Within r2SCAN, a substitutional vanadium impurity at the Ti site (site 3 of 3) in TiWCN [P3, #143] (1 in 9) is found to have an electronic density of states near the Fermi level (within about 0.4 eV) of 0.323 states/eV per atom.

Within r2SCAN+rVV10, a substitutional Sc impurity at the Pb site (site 2 of 2) in LiTlPb2O6 (lithium thallium lead oxide) [R3, #146] (1 in 8) is found to have a net μ_spin per cell of 1 μB and a highest spin magnetic moment among all atomic sites of 0.176 μB.

Within r2SCAN, CaMgPt2Al2 intermetallic [P-3m1, #164] is found to have a calculated band gap of 0.0 eV.

A two-dimensional structure of SnSb3Te6 was studied in HSE06 (remark: doubtful), where its electronic density of states near the Fermi level (within about 0.4 eV) equals 0.289 states/eV per atom.

Within PBEsol, the (110) surface of Ir4Rh intermetallic [I4/m, #87] (12.8 Å film) is found to have a work function φ of 5.1 eV.

A neutral In vacancy (site 1 of 4) in In2AlAsSb2 [Pm] (24-atom cell, from the pure elements) was studied in optB88-vdW (remark: doubtful: it includes the strain energy of another functional's geometry), where its E_f equals 1.1 eV.

Within r2SCAN+SOC, the (11-20) surface of Sc4Ag2ZnGa intermetallic [R-3m, #166] (4.7 Å film) is found to have an electronic density of states near the Fermi level (within about 0.2 eV) of 1.047 states/eV per atom.

The (11-20) surface of Ag3Al intermetallic [P-6m2, #187] (8.7 Å film) was studied in r2SCAN, where its electronic density of states near the Fermi level (within about 0.2 eV) equals 0.302 states/eV per atom.

Within rMS-RPBEl, Bi2S2Se(010) [Immm, #71] (13.8 Å film) is found to have a calculated min. direct gap of 1.195 eV.

Within PBEsol, La8As4SbP3 [I4/mmm, #139] is found to have an alloy formation enthalpy from the P4/mmm parent compounds La2AsSb and La2AsP of 1.508 meV per atom.

Within r2SCAN, a substitutional In impurity at the Zn site in CdZnSeTe [Cc, #9] (1 in 8) is found to have a lattice parameter a of 8.743 Å, a lattice constant b of 8.722 Å, a c-axis lattice parameter of 7.524 Å, an average of the 4 shortest interatomic distances from the doping site of 2.811 Å and a ΔV_atom/V_atom of 2.536 %.

A two-dimensional structure of HfSe3 (hafnium selenide) [P2_1/m, #11] (3 layers) was studied in mBEEF, where its EA equals 5.0 eV.